r2SCAN+rVV10 gives wz-Al0.67Sc0.33N with Ti and compensating vacancies on 6.25% and 2.08% of the cation lattice sites, respectively (zero stress, one Al28Sc16Ti3N48 SQS supercell, coherent switching path through the planar layered-hexagonal structure) a mean travel of the anions relative to the cations of 0.846 Å and an effective charge of an anion over its travel of -3.07 e.

r2SCAN+rVV10 predicts that polar orthorhombic (Pca21) Hf0.5Zr0.5O2 with Sc on 3.12% of the cation sites and Ta on 3.12% of the cation sites (stress-free, one quasi-random Hf15Zr15ScTaO64 cell, uniform polarization reversal with oxygen crossing the cation planes, through Pbcm) has a mean travel of the anions relative to the cations of 0.693 Å and an effective charge of an anion over its travel of -2.03 e.

r2SCAN+rVV10 predicts that polar o-Hf0.5Zr0.5O2 with 6.25% of the cations replaced by Ce ((111) film, -3% biaxial strain, Hf15Zr15Ce2O64 SQS cell, homogeneous polarization switching via the tetragonal phase) has a mean travel of the anions relative to the cations of 0.600 Å and an effective charge of an anion over its travel of -1.96 e.

r2SCAN+rVV10 predicts that polar orthorhombic (space group No. 29) HfO2 with Sn on 6.25% of cation sites and uncompensated V_O on 1.56% of the O sublattice (stress-free, single Hf30Sn2O63 special quasirandom structure, collective polarization reversal through the Pbcm intermediate with oxygen crossing the cation planes) has a mean travel of the anions relative to the cations of 0.688 Å and an effective charge of an anion over its travel of -2.08 e.

r2SCAN+rVV10 gives w-Ga0.75Sc0.25N:La with La at 2.08% of cation sites (zero stress, one Ga35Sc12LaN48 SQS supercell, coherent switching path through the planar layered-hexagonal structure) a mean travel of the anions relative to the cations of 1.218 Å and an effective charge of an anion over its travel of -2.99 e.

r2SCAN+rVV10 gives polar orthorhombic (Pca21) HfO2 with Sn on 12.5% of the cation sites (stress-free, one quasi-random Hf28Sn4O64 cell, uniform polarization reversal through the tetragonal structure) (remark: the tetragonal structure is no minimum here, so the path may pass by others) a mean travel of the anions relative to the cations of 0.549 Å and an effective charge of an anion over its travel of -1.92 e.

r2SCAN+rVV10 gives polar orthorhombic (Pca21) ZrO2 with Ca on 3.12% of the cation sites and compensating vacancies on 1.56% of the O sites ((111) film at +2% biaxial strain, one quasi-random Zr31CaO63 cell, uniform polarization reversal with oxygen crossing the cation planes, through Pbcm) a mean travel of the anions relative to the cations of 0.764 Å and an effective charge of an anion over its travel of -2.01 e.

r2SCAN+rVV10 predicts that polar o-HfO2 with 6.25% of the cations replaced by Si ((111) film, +2% biaxial strain, Hf30Si2O64 SQS cell, homogeneous polarization switching with polar and spacer layers interchanged) (remark: the polar phase is strongly distorted) has a mean travel of the anions relative to the cations of 0.333 Å and an effective charge of an anion over its travel of -1.88 e.

r2SCAN+rVV10 predicts that Pca2₁ Hf0.5Zr0.5O2 with 3.12% Mn on cation sites, compensated by vacancies on 1.56% of O sites (at zero stress, one Zr16Hf15MnO63 SQS realization, spatially uniform switching, roles of polar and spacer layers exchanged) has a mean travel of the anions relative to the cations of 0.552 Å and an effective charge of an anion over its travel of -1.96 e.

r2SCAN+rVV10 gives Pca2₁ HfO2 with 3.12% Ca on cation sites, compensated by vacancies on 1.56% of O sites ((001) film, +1% biaxial strain, Hf31CaO63 SQS cell, homogeneous polarization switching via the tetragonal phase) (remark: the tetragonal structure is no minimum here, so the path may pass by others) a mean travel of the anions relative to the cations of 0.520 Å and an effective charge of an anion over its travel of -1.91 e.

r2SCAN+rVV10 predicts that polar orthorhombic (Pca21) HfO2 with Gd on 12.5% of the cation sites and Ta on 12.5% of the cation sites (at zero stress, one Hf24Gd4Ta4O64 SQS realization, spatially uniform switching, roles of polar and spacer layers exchanged) has a mean travel of the anions relative to the cations of 0.568 Å and an effective charge of an anion over its travel of -1.95 e.

r2SCAN+rVV10 predicts that polar o-ZrO2 with 6.25% of the cations replaced by Ti ((111) film, -1% biaxial strain, Zr30Ti2O64 SQS cell, homogeneous polarization switching with polar and spacer layers interchanged) has a mean travel of the anions relative to the cations of 0.589 Å and an effective charge of an anion over its travel of -1.98 e.

r2SCAN+rVV10 gives wurtzite AlN with 8.33% Zn and 8.33% Si on the cation sublattice (ε = 0% (biaxial), (0001) film, Al40Zn4Si4N48 SQS supercell, collective wurtzite-to-wurtzite inversion via the layered-hexagonal geometry) a mean travel of the anions relative to the cations of 1.190 Å and an effective charge of an anion over its travel of -2.97 e.

r2SCAN+rVV10 predicts that Al,Ti-codoped polar orthorhombic (Pca2_1) HfO2 with Al on 12.5% and Ti on 6.25% of the cation sites and compensating vacancies on 3.12% of the O sites (stress-free, single Hf26Al4Ti2O62 special quasirandom structure, collective polarization reversal through the Pbcm intermediate with oxygen crossing the cation planes) (remark: the polar phase is strongly distorted) has a mean travel of the anions relative to the cations of 0.863 Å and an effective charge of an anion over its travel of -2.04 e.

r2SCAN+rVV10 gives polar orthorhombic (Pca21) ZrO2 with Sc on 12.5% of the cation sites and Ta on 12.5% of the cation sites (zero external stress, single Zr24Sc4Ta4O64 SQS cell, concerted ferroelectric switching via tetragonal geometry) a mean travel of the anions relative to the cations of 0.569 Å and an effective charge of an anion over its travel of -1.98 e.

r2SCAN+rVV10 gives polar o-ZrO2 with 9.38% of the cations replaced by Ce (stress-free, single Zr29Ce3O64 special quasirandom structure, collective polarization reversal through the Pbcm intermediate with oxygen crossing the cation planes) a mean travel of the anions relative to the cations of 0.742 Å and an effective charge of an anion over its travel of -2.03 e.

r2SCAN+rVV10 predicts that Y-doped, O-deficient Pca2_1 HfO2 with Y on 6.25% of cation sites and O vacancies on 1.56% (charge-compensating) plus 3.12% (uncompensated) of the O sites (stress-free, single Hf30Y2O61 special quasirandom structure, collective polarization reversal through the Pbcm intermediate with oxygen crossing the cation planes) (remark: an electronic state is unsure) has a mean travel of the anions relative to the cations of 0.710 Å and an effective charge of an anion over its travel of -2.04 e.

r2SCAN+rVV10 gives polar o-HfO2 with 6.25% of the cations replaced by Ce ((111) film, 0% biaxial strain, Hf30Ce2O64 SQS cell, homogeneous polarization switching with polar and spacer layers interchanged) a mean travel of the anions relative to the cations of 0.558 Å and an effective charge of an anion over its travel of -1.94 e.

r2SCAN+rVV10 gives polar o-Hf0.5Zr0.5O2 with 25% of the cations replaced by Ce (stress-free, single Hf12Zr12Ce8O64 special quasirandom structure, collective polarization reversal through the Pbcm intermediate with oxygen crossing the cation planes) a mean travel of the anions relative to the cations of 0.834 Å and an effective charge of an anion over its travel of -2.03 e.

r2SCAN+rVV10 predicts that polar orthorhombic (Pca21) ZrO2 with Mg on 3.12% of the cation sites and compensating vacancies on 1.56% of the O sites ((001) film at 0% biaxial strain, one quasi-random Zr31MgO63 cell, uniform polarization reversal with oxygen crossing the cation planes, through Pbcm) has a mean travel of the anions relative to the cations of 0.706 Å and an effective charge of an anion over its travel of -1.99 e.

r2SCAN+rVV10 gives Pca2₁ HfO2 with 9.38% Mn on cation sites, compensated by vacancies on 4.69% of O sites (at zero stress, one Hf29Mn3O61 SQS realization, spatially uniform switching, roles of polar and spacer layers exchanged) (remark: the polar phase is strongly distorted) a mean travel of the anions relative to the cations of 0.423 Å and an effective charge of an anion over its travel of -1.96 e.

r2SCAN+rVV10 gives polar orthorhombic (Pca21) Hf0.5Zr0.5O2 with Ce on 6.25% of the cation sites (stress-free, one quasi-random Hf15Zr15Ce2O64 cell, uniform polarization reversal with the polar and spacer layers swapping roles) a mean travel of the anions relative to the cations of 0.560 Å and an effective charge of an anion over its travel of -1.95 e.

r2SCAN+rVV10 predicts that polar orthorhombic (Pca21) Hf0.5Zr0.5O2 with Ti on 6.25% of the cation sites ((111) film at -3% biaxial strain, one quasi-random Hf15Zr15Ti2O64 cell, uniform polarization reversal through the tetragonal structure) has a mean travel of the anions relative to the cations of 0.607 Å and an effective charge of an anion over its travel of -1.98 e.

r2SCAN+rVV10 predicts that polar orthorhombic (Pca21) Hf0.5Zr0.5O2 with Sb on 12.5% of the cation sites and compensating vacancies on 3.12% of the O sites (stress-free, one quasi-random Hf14Zr14Sb4O62 cell, uniform polarization reversal with the polar and spacer layers swapping roles) has a mean travel of the anions relative to the cations of 0.469 Å and an effective charge of an anion over its travel of -1.87 e.